Calculated properties

With PET-OMat-S (machine-learned potential), we obtain for tetragonal Au1 Ni1 Ti4 (P4/mmm, no. 123) a VRH shear modulus G of 55.00 GPa, a Hill Young's modulus E$_H$ of 145.1 GPa, a C11 of 201.8 GPa, a C12 of 79.02 GPa, a C13 of 117.5 GPa and a C33 of 172.3 GPa.
With MACE-MPA-0 (machine-learned potential), we obtain for monoclinic Al3 As3 In1 Sb1 (Pm, no. 6) a VRH shear modulus G of 28.95 GPa, a Hill Young's modulus E$_H$ of 75.29 GPa, an isotropic Poisson ratio (VRH) of 0.300, an empirically estimated Vickers hardness of 4.371 GPa, a longitudinal sound velocity v$_l$ (polycrystalline) of 4.872 km/s and a polycrystalline transverse sound velocity of 2.602 km/s.
Calculations on monoclinic Li1 Mg1 O2 Rb1 (C2/m, no. 12) with GGA-PBEsol yield a VRH shear modulus G of 24.50 GPa, a Hill Young's modulus E$_H$ of 64.18 GPa, an isotropic Poisson ratio (VRH) of 0.310, a longitudinal sound velocity v$_l$ (polycrystalline) of 4.982 km/s and a polycrystalline transverse sound velocity of 2.615 km/s.
Calculations on orthorhombic Ni2 Pd1 Sc9 (Immm, no. 71) with PET-OMat-S (machine-learned potential) yield a VRH shear modulus G of 32.34 GPa, a Hill Young's modulus E$_H$ of 82.80 GPa, a Γ-point frequency of the computational cell's topmost phonon branch of 242.6 cm^-1, an E$_{mix}$ (ref. Sc$_3$Ni and Sc$_3$Pd, both Immm) of 5.621 meV atom⁻¹, an isotropic Poisson ratio (VRH) of 0.280 and a longitudinal sound velocity v$_l$ (polycrystalline) of 4.994 km/s.
With MACE-MPA-0 (machine-learned potential), we obtain for tetragonal La1 N1 Sn1 (P4/nmm, no. 129) a VRH shear modulus G of 22.58 GPa, a Hill Young's modulus E$_H$ of 56.87 GPa, a C11 of 63.74 GPa, a C12 of 24.96 GPa, a C13 of 25.92 GPa and a C33 of 73.89 GPa.
With PET-OMat-S (machine-learned potential), we obtain for tetragonal Ga2 La1 Lu1 Zr1 (I$\bar{4}$m2, no. 119) a VRH shear modulus G of 27.34 GPa, a Hill Young's modulus E$_H$ of 71.01 GPa, a C11 of 76.09 GPa, a C12 of 41.92 GPa, a C13 of 47.15 GPa and a C33 of 117.2 GPa.
With PET-OMat-S (machine-learned potential), we obtain for triclinic S1 Se2 Y2 (P$\bar{1}$, no. 2) a VRH shear modulus G of 28.13 GPa, a Hill Young's modulus E$_H$ of 69.31 GPa, a Γ-point frequency of the computational cell's topmost phonon branch of 269.1 cm^-1, an E$_{mix}$ (ref. Y$_2$Se$_3$ and Y$_2$S$_3$, both C2/m) of -1.245 meV atom⁻¹, an isotropic Poisson ratio (VRH) of 0.232 and a longitudinal sound velocity v$_l$ (polycrystalline) of 4.301 km/s.
With GGA-PBEsol, we obtain for rhombohedral C4 Cd1 N8 Sr3 (R$\bar{3}$m, no. 166) a VRH shear modulus G of 15.47 GPa, a Hill Young's modulus E$_H$ of 43.15 GPa, a C11 of 89.58 GPa, a C12 of 41.00 GPa, a C13 of 55.73 GPa and a C33 of 166.5 GPa.